{"formula": "KLaZrTiO6", "sg": "P2/m", "case": "at 3 GPa", "xc": "GGA-PBE", "lattice constant a [Å]": 5.578, "lattice constant b [Å]": 4.049, "lattice constant c [Å]": 5.769, "density [g/cm³]": 5.265, "mean distance to the nearest neighbour [Å]": 2.121, "shortest distance from Zr to its first shell of neighbours [Å]": 2.024}